First-principles data

## La2Ni2Ge in Immm
r²SCAN results
E: 69 GPa

## CeNiC2 in Amm2
r²SCAN results
E: 213 GPa